Computed values

When the gas-phase reaction AlH3(thf) → AlH3 + THF (thf: tetrahydrofuran) is calculated with a collision-limit estimate on ωB97M(2)//PBE0-D3(BJ) (remark: not checked against measurements), the log10 of an upper bound on the high-pressure rate constant in s⁻¹ (200 °C) is 5.3, the log10 of an upper bound on the high-pressure rate constant in s⁻¹ (300 °C) is 7.3 and the log10 of an upper bound on the high-pressure rate constant in s⁻¹ (400 °C) is 8.7.
We ran a collision-limit estimate on PBE0-D3(BJ) on the gas-phase reaction NiCl2(NCMe) → NiCl2 + MeCN (NCMe: acetonitrile) (remark: not checked against measurements) and found that its log10 of an upper bound on the high-pressure rate constant in s⁻¹ (200 °C) is 6.0, its log10 of an upper bound on the high-pressure rate constant in s⁻¹ (300 °C) is 7.7 and its log10 of an upper bound on the high-pressure rate constant in s⁻¹ (400 °C) is 8.9.
When the gas-phase reaction LaCp2Me → LaCp2 + Me is calculated with a collision-limit estimate on r2SCAN-D4//PBE0-D3(BJ) (remark: not checked against measurements), the log10 of an upper bound on the high-pressure rate constant in s⁻¹ (200 °C) is -8.8, the log10 of an upper bound on the high-pressure rate constant in s⁻¹ (300 °C) is -4.2 and the log10 of an upper bound on the high-pressure rate constant in s⁻¹ (400 °C) is -0.9.
We ran a collision-limit estimate on r2SCAN-D4//PBE0-D3(BJ) on the gas-phase reaction Cu(acac)(CNMe) → Cu(acac) + CNMe (CNMe: methyl isocyanide, acac: acetylacetonato) (remark: not checked against measurements) and found that its log10 of an upper bound on the high-pressure rate constant in s⁻¹ (200 °C) is -6.3, its log10 of an upper bound on the high-pressure rate constant in s⁻¹ (300 °C) is -2.2 and its log10 of an upper bound on the high-pressure rate constant in s⁻¹ (400 °C) is 0.7.
We ran a collision-limit estimate on PBE0-D3(BJ) on the gas-phase reaction TaCl3(NMe2)2 → TaCl3(NMe2) + NMe2 (remark: not checked against measurements) and found that its log10 of an upper bound on the high-pressure rate constant in s⁻¹ (400 °C) is -2.5.
We ran a collision-limit estimate on ωB97M(2)//PBE0-D3(BJ) on the gas-phase reaction Ti(CF3)(OMe)3 → Ti(OMe)3 + CF3 (remark: not checked against measurements) and found that its log10 of an upper bound on the high-pressure rate constant in s⁻¹ (200 °C) is -8.8, its log10 of an upper bound on the high-pressure rate constant in s⁻¹ (300 °C) is -3.8 and its log10 of an upper bound on the high-pressure rate constant in s⁻¹ (400 °C) is -0.3.
We ran a collision-limit estimate on ωB97M(2)//PBE0-D3(BJ) on the gas-phase reaction Re(SiH3)(CO)5 → Re(CO)5 + SiH3 (remark: not checked against measurements) and found that its log10 of an upper bound on the high-pressure rate constant in s⁻¹ (200 °C) is -15.1, its log10 of an upper bound on the high-pressure rate constant in s⁻¹ (300 °C) is -9.3 and its log10 of an upper bound on the high-pressure rate constant in s⁻¹ (400 °C) is -5.2.
We ran a collision-limit estimate on PBE0-D3(BJ) on the gas-phase reaction TiH(OMe)3 → Ti(OMe)3 + H (remark: not checked against measurements) and found that its log10 of an upper bound on the high-pressure rate constant in s⁻¹ (200 °C) is -9.0, its log10 of an upper bound on the high-pressure rate constant in s⁻¹ (300 °C) is -4.4 and its log10 of an upper bound on the high-pressure rate constant in s⁻¹ (400 °C) is -1.2.